{"compound": "ZrNH", "space_group": "P4222", "method": "PBEsol", "energy relative to the F-43m order [meV/atom]": 229.5}
{"compound": "SnFeRuZr", "space_group": "P-43m, No. 215", "method": "r2SCAN", "energy relative to the F-43m order [meV/atom]": -6.098}
{"compound": "PtRhScMg", "space_group": "P-42m, No. 111", "method": "HSE06", "remark": "doubtful: it includes the strain energy of another functional's geometry", "energy relative to the F-43m order [meV/atom]": -5.641}
{"compound": "TiFeCoSi", "space_group": "P42/mmc", "method": "r2SCAN", "remark": "doubtful: it includes the strain energy of another functional's geometry", "energy relative to the F-43m order [meV/atom]": 166.5}
{"compound": "NbHfPbBaO6", "space_group": "P4/nmm, No. 129", "method": "r2SCAN", "energy relative to the F-43m order [meV/atom]": 2.639}
{"compound": "WMnFeGa", "space_group": "P-43m", "method": "r2SCAN", "remark": "doubtful", "energy relative to the F-43m order [meV/atom]": 47.69}
{"compound": "RhRuZrMg", "space_group": "P-42m, No. 111", "method": "BEEF-vdW", "remark": "doubtful: it includes the strain energy of another functional's geometry", "energy relative to the F-43m order [meV/atom]": 12.12}
{"compound": "InAgIrMg", "space_group": "P4_2/mmc, No. 131", "method": "MS-PBEl", "remark": "doubtful: it includes the strain energy of another functional's geometry", "energy relative to the F-43m order [meV/atom]": 9.823}